Compound, System, Theory, Remark, Result
bare Ru(0001) slab, "reaction [C6H5N]H* + AlEt3 → [C6H5N]AlEt2* + C2H6 (AlEt3 = triethylaluminium) at a full inhibitor layer of aniline (bound by aniline → C6H6N* + ½ H2; 1.9 per nm²), 1.57 nm² supercell", optB88-vdW//r²SCAN+rVV10, not checked against measurements, "reaction energy with the products still adsorbed, referenced to the separated reactants -1.95 eV; reaction energy including product desorption, relative to the separated reactants -2.25 eV"
step MoOCl4* + B* → MoOCl3* + BCl* on Mo(110) with a preadsorbed B coverage of 23.2 nm⁻², surface cell area 1.12 nm², rev-vdW-DF2, this method puts whole depositions too far uphill; an adsorbed state may be short-lived, "energy change of the surface reaction, each species adsorbed on its own -1.76 eV"
the reaction Si2H6* → 2 SiH3* on Si-terminated tetragonal MoSi2(112) precovered with 16.9 Si per nm², 1.24 nm² cell, r²SCAN+rVV10//rev-vdW-DF2, not checked against measurements; the surface itself rearranges; the layer rearranges into a lower form than its reference; the layer has a lower arrangement that the search missed, "energy change of the surface reaction, each species adsorbed on its own -1.66 eV"
a-SiO2 with a surface OH coverage of 4.1 per nm², "reaction O-H* + Ru(tmm)(CO)3 → O-Ru(CO)3(tmm·H)* (Ru(tmm)(CO)3 = tricarbonyl(trimethylenemethane)ruthenium), 1.45 nm² supercell", ωB97M-V//r²SCAN+rVV10, not checked against measurements; one patch of a glass that a learned potential made; the reference surface relaxed to a lower form; the slab has a lower form, "reaction energy with the products still adsorbed, referenced to the separated reactants -1.21 eV"
the reaction CH3CH2CH2CH* → CH3CH2CH2C* + H* on Ni(111), -, r²SCAN+rVV10//rev-vdW-DF2, not checked against measurements, "energy change of the surface reaction, each species adsorbed on its own -0.53 eV"
Rh(111) with a terrace Br coverage of 1.0 nm⁻², "etch step *RhBr + *Br → RhBr2(g) (the Rh is an adatom, and takes Br from the terrace), 0.99 nm² surface cell", RPBE//r²SCAN+rVV10, not checked against measurements; its electronic state is in doubt; r2SCAN+rVV10's magnetism here may be an artefact; the open-shell product is less sure, ΔEr for forming the separated products 2.88 eV; E_des(product) 3.11 eV
Al/Ni-terminated NiAl(110): Al(Me-amd)(CH3)2* -> Al(CH3)2* + Me-amd*, "Me-amd: N,N'-dimethylacetamidinate", rev-vdW-DF2, this method puts whole depositions too far uphill, "energy change of the surface reaction, each species adsorbed on its own 0.18 eV"
"H-transfer step from adsorbed CH2NH to the Cu(111) surface, CH2NH* → CH2N* + H*", -, RPBE//rev-vdW-DF2, not checked against measurements, "energy change of the surface reaction, each species adsorbed on its own 0.43 eV"
"TiN(111) surface with a full O monolayer at bulk-continuation N sites, one in three O present as O-H", "reaction OH* + AcOH → OAc* + H2O (AcOH = acetic acid), 0.93 nm² supercell", r²SCAN+rVV10, not checked against measurements, "reaction energy with the products still adsorbed, referenced to the separated reactants -0.63 eV; reaction energy including product desorption, relative to the separated reactants 0.18 eV; energy of desorption of the volatile product 0.81 eV"
AlH3Cl* → AlH2Cl* + H* on Al/Rh-terminated RhAl(110), -, r²SCAN+rVV10//rev-vdW-DF2, this method puts whole depositions too far uphill, "energy change of the surface reaction, each species adsorbed on its own -0.59 eV"
"H-transfer step from adsorbed Ir(CH2CHCH2)2 to the Ir(211) surface, Ir(CH2CHCH2)2* → Ir(CH2CHCH2)(CH2CHCH)* + H*", -, r²SCAN+rVV10//rev-vdW-DF2, this method puts whole depositions too far uphill, "energy change of the surface reaction, each species adsorbed on its own -0.53 eV"
reaction Ru(cyclo[CH2CHCHCHCHCH])(C6H6)* → Ru(C6H6)* + cyclo[CH2CHCHCHCHCH]* on Ru/Si-terminated CsCl-type RuSi(110), -, RPBE//rev-vdW-DF2, this method puts whole depositions too far uphill, "energy change of the surface reaction, each species adsorbed on its own -1.90 eV"
cyclo[C(CH2CH3)(SiI3)CHCHCHCH](ad) → C2H5C5H4(ad) + SiI3(ad) on NiSi2(111) (Si-terminated), -, RPBE//rev-vdW-DF2, not checked against measurements, "energy change of the surface reaction, each species adsorbed on its own -1.16 eV"
CH3C(CH)CH2* + O* → CH3C(CH)CH* + OH* on W(110), -, optB88-vdW//rev-vdW-DF2, not checked against measurements, "energy change of the surface reaction, each species adsorbed on its own 0.75 eV"
amorphous HfO2 with 6.7 OH per nm², "reaction O-H* + MoOF4 → O-MoF4(OH)*, 1.19 nm² cell", HSE06-D3(BJ)//r²SCAN+rVV10, not checked against measurements; one patch of a glass that a learned potential made; other bonds change too, "reaction energy with the products still adsorbed, referenced to the separated reactants -1.14 eV"
the reaction CH2N* → CH2* + N* on N-terminated ε-TaN(10-11), -, RPBE//rev-vdW-DF2, not checked against measurements, "energy change of the surface reaction, each species adsorbed on its own -0.59 eV"